compound  symmetry  case  functional  remark  result
V_O in a-In-Ga-Zn-O (In:Ga:Zn = 2:1:2)  -  structure 1, 161 atoms per cell  HSE06 + transition-state theory with r2SCAN prefactors  a learned potential made the glass; not checked against measurements; corrected for the glass's own relaxation  log10 diffusion coefficient (cm²/s) of the defect with charge +2 at T = 100 °C -20.8; log10 diffusion coefficient (cm²/s) of the defect with charge +2 at T = 200 °C -16.3; log10 diffusion coefficient (cm²/s) of the defect with charge +2 at T = 300 °C -13.5
Pd2Si  P-62m  Ir migration by the vacancy mechanism, on Pd's site, paired with a vacancy of Pd  optB86b-vdW on r2SCAN geometries  not checked against measurements  impurity–vacancy binding energy (positive if attractive) 0.19 eV
gaseous Cu(CH3O)(dmap)  -  dmap: 1-dimethylamino-2-propoxide  ωB97M-V//ωB97X-D3(BJ)  -  ground-state spin multiplicity 2
perovskite SrZrO3:Sc,Ta (1 Sc_Zr + 1 Ta_Zr per 8 f.u.)  -  most favorable arrangement found, cell and ions relaxed, space group P-1, referred to pseudo-cubic axes a ≤ b ≤ c  r2SCAN+rVV10  not checked against measurements  lattice parameter a 4.079 Å; lattice parameter b 4.082 Å; cell parameter along the c axis 4.084 Å; volume per formula unit 67.99 Å3; average cation–anion–cation bond angle between linked octahedra 156.9 °; largest departure of a unit-cell angle from 90° 0.3 °
elementary step *SiI3 → *SiI2 + *I on the Ni/Si-terminated (010) facet of NiSi in the cell setting with b < a < c  -  -  harmonic transition-state theory on rev-vdW-DF2  this method missed its lab check on barriers  300 °C reverse rate constant per site at unit coverages, log10(k/s⁻¹) 4.9
adsorbate-free Co(0001)  -  recoil ejection of Co from the surface, outermost Co atom (9 Co–Co bonds to the surface) given a recoil energy of 6.708 eV along the outward normal, 0.63 nm² cell, 0 K, single trajectory  r2SCAN molecular dynamics  -  local moment μ_Co (within atomic spheres, t = 12.77 fs) 2.05 μB; local moment μ_Co (within atomic spheres, t = 23 fs) 2.18 μB; local moment μ_Co (within atomic spheres, t = 36.3 fs) 2.26 μB; local moment μ_Co (within atomic spheres, t = 48.68 fs) 2.29 μB; local moment μ_Co (within atomic spheres, t = 65.88 fs) 2.32 μB; local moment μ_Co (within atomic spheres, t = 86.93 fs) 2.39 μB
cubic AlP  -  Rh dopant on an Al site (RhAl), chemical potentials referenced to the elemental phases  rev-vdW-DF2 with HSE06 band edges  not checked against measurements  formation energy with the Fermi level at midgap 2.28 eV; thermodynamically stable charge state at EF = E_VBM + Eg/2 0.00 e
intermediate in aqueous H2SO5 oxidation of the Si-Ge bond in the Si(GeH3)(OH)2-GeH3 SiGe cluster model  -  3 further explicit waters, etchant at 1 mol/L, its parts already together, multistep oxidation; at this point: adduct  B3LYP-D4/C-PCM  -  r(Si–Ge_leaving) 2.398 Å
aqueous Ge(OH)F2-SiH3 + OH⁻ reaction (Ge–Si cleavage, SiGe cluster model)  -  plus 3 explicit H2O, etchant conc. 1 M, proceeding associatively  r2SCAN-D4/SMD//B3LYP-D4  this method missed its lab check; ωB97M-V's barriers for Ge and SiGe are far above those from measured etch rates  overall free-energy barrier ΔG‡ (25 °C, largest climb from the reactants or any earlier minimum) 145.9 kJ mol⁻¹; lg(k/s⁻¹) per bond from Eyring theory at 25 °C and c(etchant) = 1 mol/L -12.8
the gas-phase insertion RuCl2(CO)3 + SiF2 → Ru(SiClF2)Cl(CO)3  -  -  ωB97M-V//ωB97X-D3(BJ) (ωB97X-V for some structures)  this method missed its lab check on activation energies; part of the path wasn't followed, so the barrier may be higher  enthalpy of the singlet transition state for step 2 of 2 relative to the separated reactants at 298 K -221.5 kJ mol⁻¹
beta-Ga2O3  C2/m  N-vacancy pair (NO–VGa), CN(Ga site) = 4 O at 1.84 Å on average, CN(O site) = 3 Ga at 1.87 Å on average, total moment 1 μ_B in the -1 charge state and 0 μ_B in the -2 charge state, using the metastable structure of the -2 charge state  HISS  one charge is never the lowest (negative U); such values missed their lab check  E_abs for electron photoemission to the conduction band from q = -2 (vertical) 2.75 eV
the aqueous cleavage of the Si-Ge bond of Si(GeH3)(OH)2-GeH3 (a cluster model of SiGe) by water  -  1 further explicit water, in pure water, direct path with no adduct  LC-ωPBE-D3(BJ)/SMD//B3LYP-D4  this method missed its lab check; the change with temperature is unreliable; ωB97M-V's barriers for Ge and SiGe are far above those from measured etch rates  log10 k (Eyring, per bond, k in s⁻¹, 80 °C, pure water) -3.9; log10 k (Eyring, per bond, k in s⁻¹, 160 °C, pure water) -2.1
amorphous InGaO_x (In/Ga = 1/5)  -  Ga atom (bonded to 5 O; to 4 O without the defect; 3.74 Å from the defect) at an O vacancy holding one H (charge -1; as H on metal; the missing O was bonded to 1 In and 2 Ga; nearest metals Ga at 1.7 Å, In at 1.8 Å, Ga at 2.2 Å, Ga at 3.2 Å and Ga at 3.3 Å)  HSE06 on r2SCAN geometries  such values missed their lab check; a learned potential made the glass; metals trap two of the electrons, and in HSE06 such forms are almost never as stable as charge +1  ⁷¹Ga quadrupolar coupling constant C_Q -12.7 MHz
a regular Si-Si bond with added F near the interface of SiO2 on Si0.75Ge0.25(001) strained to Si  -  1.5 Å into the Si0.75Ge0.25 from interface 1  TASK  one site in one model; shallow levels aren't counted; the passivant doesn't stay bonded at the defect; the defect moves or rebonds away from this site; its depth differs with its charge  q(EF = E_VBM), Si0.75Ge0.25 0.00 e; charge state with the lowest formation energy for EF at the CBM of Si0.75Ge0.25 -1 e
the aqueous conversion of [Bi(CH3N5)(OH)2(H2O)3]⁺ (distorted octahedral, singlet, ligand bound by 1 ring N, protonated at ring N) to [Bi(CH3N5)(OH)2(H2O)]⁺ (seesaw, singlet, ligand bound by 1 ring N, protonated at ring N)  -  balanced by liquid water; ligand, in any protonation state: 5-aminotetrazolate  ωB97M-V/SMD//B3LYP-D4 with no outer waters  not checked against measurements  standard ΔG at 25 °C -17.9 kJ mol⁻¹
intermediate complex in the ligand exchange TaH2Cl3 + BH3 → TaH3Cl2 + BH2Cl in the gas phase  -  singlet state, old and new bonds both present  ωB97M-V//ωB97X-D3(BJ)  not checked against measurements  relative enthalpy at 298 K (vs. separated reactants) -84.3 kJ mol⁻¹
further Si atom added to Ru(0001) with an existing Si coverage of 12.6 atoms nm⁻²  -  simulation cell of 1.59 nm² in the surface plane  optB88-vdW//rev-vdW-DF2  the same calculation in rev-vdW-DF2 missed its lab check on clean surfaces; the layer has a lower arrangement that the search missed; the search may have missed a lower arrangement of the layer  formation energy w.r.t. SiH4(g) + H2(g) -0.67 eV
wurtzite ZnO  P6_3mc  F-vacancy pair (FO–VZn), M_tot = 2 μ_B at q = +1, M_tot = 1 μ_B at q = 0  HISS + one-dimensional multiphonon theory with HSE06 coupling  from an extrapolated curve; other routes probably dominate; such values missed their lab check badly, and real capture can be far faster  electron capture cross section by direct multiphonon emission at 300 K for the defect in charge state +1 1.6e-20 cm²
CH3N(CH3)CHCH2(ads) → N(CH3)2(ads) + CH2CH(ads) on NiAl(100) with Al termination  -  -  rev-vdW-DF2  -  C-N separation at the saddle point for the dissociating bond 2.46 Å; imaginary frequency of the transition state (magnitude, rigid slab) 242 cm-1; net QTAIM charge on the adsorbate in the transition state -1.72 e; ZPE correction to the forward barrier -0.16 eV
Mg_Co at the Si-terminated CoSi2(111)/Ru(0001) coincidence interface  -  one solute atom per 0.86 nm², with Ru strained 2% and 2% to fit a 7:13 surface-cell match at 5.2° rotation  RPBE  the same calculation in r2SCAN missed its lab check; an idealized interface, with no sites tried inside the Ru; the conductor would break within itself first  Rice-Wang strengthening energy per solute atom (positive = strengthening, negative = embrittling), solute remaining on the CoSi2 surface -0.14 eV
Si–Si oxidation in Si(OH)3–SiH2OH (Si cluster model) by CH3COOOH(aq)  -  stepwise oxidation mechanism, 3 additional explicit waters, etchant concentration 1 mol/L  ωB97M-V/SMD//B3LYP-D4  this method missed its lab check  Gibbs free energy of the reactant complex relative to the separated reactants at 25 °C 12.4 kJ mol⁻¹; Gibbs energy of activation Δ‡G for TS1 measured from the isolated reactants (formation of the Si-O bond, 25 °C) 84.9 kJ mol⁻¹; G(intermediate) − G(separated reactants) with the bond still intact at 25 °C 50.5 kJ mol⁻¹; ΔG(TS2) vs. separated reactants (Si–O forming, Si–Si and O–O breaking, 25 °C) 70.4 kJ mol⁻¹; Gibbs free energy of the product complex relative to the separated reactants at 25 °C -576.6 kJ mol⁻¹
bare AlN(10-10)  -  surface Al atom (bonded to 3 N, and to I of the adsorbate; 0.1 Å below the adsorbate-free surface's top heavy atom) beside reacted SiH2I2 (split into H2ISi (on Al and N) and I (on Al)), coverage 1.08 per nm²  r2SCAN ΔSCF on r2SCAN+rVV10 geometries  its lab check passed, but had no case like this; other products may be lower  ΔBE(Al 2p3/2) vs. the substrate peak 0.26 eV; Al 2p3/2 initial-state shift vs. the substrate line 0.28 eV; final-state component of the Al 2p3/2 CLS (referenced to the substrate line) -0.02 eV
low quartz (SiO2)  -  Mg-Li pair (Mg_Si–Li_i), total spin moment of 1 μB in the +2 charge state and 2 μB in the +1 charge state, with a metastable structure in the +1 charge state  DD-r2SCAN  it has rearranged away from the named sites; the same atoms are lower as another defect; a lower electronic state was found; one vibration describes it poorly; such values missed their lab check  Huang–Rhys factor on the q = +2 potential energy surface, starting from the q = +1 structure 21; effective phonon energy ħΩ in charge state +2, along the +2/+1 configuration coordinate 68 meV; Huang–Rhys factor on the q = +1 potential energy surface, starting from the q = +2 structure 340; effective phonon energy ħΩ in charge state +1, along the +2/+1 configuration coordinate 16 meV; emission linewidth at 0 K for electron capture by the +2 charge state 1.11 eV
bare Pt(111) slab  -  O atom (bonded to C; O-C 1.14 Å; one of 3 alike) of intact adsorbed Mo(CO)6, at a coverage of 0.94/nm²  r2SCAN ΔSCF on r2SCAN+rVV10 geometries  not checked against measurements; at best metastable, as a reacted form is lower  initial-state part of the O 1s shift (relative to O bonded to C in gaseous hexacarbonylmolybdenum, after adding the adsorbate-free surface's work function) 0.53 eV
a-SiO2-coated a-InGaZnO4  -  O atom (bonded to 1 Ga at 1.85 Å, 1 Zn at 1.92 Å and 1 In at 2.12 Å; 2.8 Å from the defect's centre; 4.1 Å into the amorphous InGaZnO4 from the interface) at an O vacancy (charge +2; 2.2 Å into the amorphous InGaZnO4 from the interface) in a stack  HSE06 ΔSCF  atoms' shifts narrowly missed their lab check; one small model of the interface; includes a wider rearrangement of the stack; an unsure alignment; the defect has rebonded away from its first site  O 1s XPS peak shift toward higher binding energy from the average position inside the amorphous InGaZnO4 before the defect is introduced 0.18 eV
near-surface diffusion of S away from the bulk in Al/Rh-terminated RhAl(110)  -  1.3 S·nm⁻², most stable 2.15–4.3 Å subsurface site → most stable surface site  rev-vdW-DF2 + harmonic transition-state theory  not checked against measurements; metastable, as a structure with a displaced host atom lies lower; the saddle leads to a state with a displaced host atom  decimal logarithm of the rate constant k in reciprocal seconds at 200 °C 12.0; decimal logarithm of the rate constant k in reciprocal seconds at 300 °C 12.2; decimal logarithm of the rate constant k in reciprocal seconds at 400 °C 12.3
amorphous InGaO_x (In/Ga = 1/1)  -  O atom (neighbours In at 2.04 Å (which has 5 O), In at 2.06 Å (6 O), In at 2.10 Å (5 O); 2.69 Å from the defect) at an O vacancy (charge 0; the missing O was bonded to 3 In and 1 Ga; nearest metals In at 1.7 Å, Ga at 1.8 Å, In at 2.2 Å, In at 2.6 Å and Ga at 3.0 Å), 1 eV line broadening, absolute energy scale set by the measured peak of ZnO  r2SCAN with a full core hole  such values missed their lab check; a learned potential made the glass  O K-edge absorption threshold (taken at a cross-section of 0.25 Mb) 531.42 eV; intensity-weighted mean energy of the O K-edge absorption (528–548 eV) 538.81 eV; O K-edge NEXAFS peak position (1st of 3) 532.8 eV; absorption peak position E_peak at the O K edge (peak 2 of 3) 539.2 eV; oxygen K-edge NEXAFS peak position (3rd peak out of 3) 546.2 eV
W2C  P-31m  bound F–vacancy pair, with the vacancy on the C site,, symmetry-distinct C site of lowest energy, 6 F–W and 1 F–C contacts  DFT-r2SCAN  not checked against measurements; includes the vacancy's move to another kind of site  binding energy Eb between the vacancy and the F interstitial (zero-point vibrations omitted, positive if binding is favourable) 0.11 eV; vacancy trapping energy of interstitial fluorine with zero-point correction (positive when trapping is favorable) 0.09 eV
the W vacancy on Si/W-terminated C11b WSi2(110)  -  ideal cut  r2SCAN + transition-state theory with r2SCAN vibrations  this method missed its lab check on pure metals' adatoms; may not be converged with the cell's size; this ideal face wouldn't be stable in equilibrium  decimal logarithm of the defect diffusivity in cm²/s for surface migration across [-110] at 300 °C -23.4
Zr4Al3  P6/mmm  antisite mixing between the sublattices, long-range order parameter S = 0.75, with 1 fully ordered and 0 fully disordered  DFT-PBEsol  -  atomic RMSD from ideal lattice sites 0.15 Å; largest principal strain against the equal-volume perfect lattice in any cell, good to 2 points 0.7 %
[Fe(C6H5N3)2(H2O)4]³⁺(aq)  -  octahedral, sextet, ligand bound by 2 ring N, protonated at ring N ×2; ligand, in any protonation state: benzotriazole  ωB97M-V/SMD//B3LYP-D4 with no outer waters  -  WBI(Fe–N_ring) 0.30; min. Fe–O(aqua) Wiberg bond order (WBO) 0.23; largest Fe–O(water) Wiberg bond index 0.25
Si-Si scission by HF2⁻(aq) (Si model cluster: SiH(SiH3)2-SiH3)  -  plus 4 explicit H2O, etchant conc. 1 M, proceeding associatively  LC-ωPBE-D3(BJ)/SMD//B3LYP-D4  this method missed its lab check  overall free-energy barrier ΔG‡ (25 °C, largest climb from the reactants or any earlier minimum) 134.5 kJ mol⁻¹; lg(k/s⁻¹) per bond from Eyring theory at 25 °C and c(etchant) = 1 mol/L -10.8